ZrCoNi2P in Pmmn by r2SCAN+rVV10 -> ΔEf -0.68 eV/atom
LiMn2Sn in No. 139 by r²SCAN -> ΔEf -0.11 eV/atom
NbWMn4AlSi in No. 160 by r2SCAN+rVV10 -> ΔEf -0.16 eV/atom
ScVAsSe2 in P2/m by r2SCAN+rVV10 -> ΔEf -1.28 eV/atom
Lu4FeCo3C4 in No. 115 by GGA-PBEsol -> ΔEf -0.35 eV/atom
Bi4O5S in Pbcn by r²SCAN -> ΔEf -1.14 eV/atom
AgHf2O3(BO3) in No. 11 by r²SCAN -> ΔEf -2.75 eV/atom
AgBiRuO4 in P21 by r2SCAN+rVV10 -> ΔEf -1.03 eV/atom
Sr4SnTe5 in I4 by r2SCAN+rVV10 -> ΔEf -1.67 eV/atom
alpha-MoSi2 in No. 139 by r²SCAN -> ΔEf -0.47 eV/atom; vs experiment: formation enthalpy -31.48 kcal/mol, or -0.455 eV/atom (298 K)
Mn6IrGa in No. 225 by r²SCAN -> ΔEf -0.23 eV/atom
Ba3Lu2Bi2O11 in R-3m by r2SCANh -> ΔEf -2.26 eV/atom
W2Re10C7 in P63/mmc by r²SCAN -> ΔEf -0.10 eV/atom
BiNbReO6 in No. 14 by HSE -> ΔEf -1.86 eV/atom
Pd2CoGe in No. 139 by r²SCAN -> ΔEf -0.16 eV/atom
ordered W0.5Mo0.5S4 in No. 7 by r2SCAN+D4 -> ΔEf -0.56 eV/atom
SrCo2GeO6 in No. 148 by r2SCAN+U -> ΔEf -1.93 eV/atom
HfMoO5 in No. 14 by HSE06+D3 -> ΔEf -2.55 eV/atom
ZnTiN2 in No. 26 by r²SCAN -> ΔEf -1.05 eV/atom
BeMn2F6 in No. 15 by r2SCAN+U -> ΔEf -3.12 eV/atom
Sb2F5 in No. 65 by r2SCAN+rVV10 -> ΔEf -2.06 eV/atom
GaNbWS5 in P-1 by r2SCAN+rVV10 -> ΔEf -0.96 eV/atom
Ti2VCoZnSi in Pmmn by r²SCAN -> ΔEf -0.44 eV/atom
MnTaO4 in No. 109 by r2SCAN+U -> ΔEf -2.70 eV/atom
Zn3BN3 in R3c by r²SCAN -> ΔEf -0.34 eV/atom
Sm2MoMn3Ge4 in No. 21 by r²SCAN -> ΔEf -0.56 eV/atom
SrFe2SiO5 in P-1 by r2SCAN+U -> ΔEf -2.42 eV/atom
VWSi2 in No. 107 by r²SCAN -> ΔEf -0.08 eV/atom
Nb5Ru4B in No. 139, NSP calculation by r²SCAN -> ΔEf -0.31 eV/atom
YPdRuO5 in No. 12 by r²SCAN -> ΔEf -1.55 eV/atom
ordered Rb3AsTe0.5Se1.5S2 in No. 2 by HSE -> ΔEf -0.92 eV/atom
CuAl2SbO6 in No. 2 by r2SCAN+rVV10 -> ΔEf -2.30 eV/atom